DFT results

Compound; Case; Theory; Remark; Shortest Na–Ge distance among the neighbors of Na and of its initial site [Å]; Length of each of the 2nd through 4th shortest Na–Ge contacts, counting neighbors of Na and of its unrelaxed position [Å]
zinc-blende Ge0.5Si0.5; Na_Si, ordered host, defect in charge state 0, spin 2S = 1; hybrid DFT (HSE06); rough, as its spin state depends on the k-points; 2.67; 2.75